| formula | space group | system | functional | remark | result |
|---|---|---|---|---|---|
| monoclinic Ti8C2N | C2/m | - | DFT-r2SCAN | - | calculated band gap 0.00 eV |
| monoclinic Mg4In4Ga | Cm | - | DFT (LDA) | - | density of states within about 0.4 eV of the Fermi level 0.405 states/eV per atom |
| monoclinic Ca2MgRh2 | C2/m | - | DFT-HSE06 | - | volume 21.3 Å³ per atom |
| rhombohedral Sc4Ru3Ga | R-3m | - | HSEsol | - | calculated band gap 0.00 eV |
| tetragonal ordered Sc0.75In0.25N | I4/mmm | - | DFT-PBEsol | - | calculated smallest direct gap 0.629 eV |
| La2Ru3Fe | R-3m | - | PBEsol+DMFT | - | largest lasting moment of a d shell in the paramagnet 2.203 μB; largest instantaneous moment of a d shell 2.579 μB |
| tetragonal KAg2SbSe4(100) | I-42m | 7.0 Å slab | DFT-HSE06 | - | distance between the film's outermost nuclei 6.522 Å; shortest distance between two atoms 2.478 Å |
| tetragonal TaPt(110) | P4/nmm | 7.1 Å slab | MACE-MPA-0 (machine-learned potential) | - | surface energy 1.78 J/m² |
| trigonal La3Pt2NiIn3 | P31m | In_i⁰ defect, 27-atom simulation cell | DFT-HSE06 | doubtful: the average over energy may be far from the value at the Fermi level itself, and can even change the other way | density of states within about 0.4 eV of the Fermi level 0.452 states/eV per atom |
| rhombohedral MgCd4S3Se2 | R3m | - | PET-MAD-S 1.6 (machine-learned potential) | without LO-TO splitting | highest zone-center phonon 368 cm⁻¹ |
| tetragonal Y2Sc3(110) | I4/mmm | 7.1 Å slab | AM05 | - | density of states within about 0.2 eV of the Fermi level 2.398 states/eV per atom |
| tetragonal ordered Hg0.5Zn0.5S | P-4m2 | Cl_S defect, substitution level 1/16 | DFT (LDA) | - | substitution energy 0.42 eV |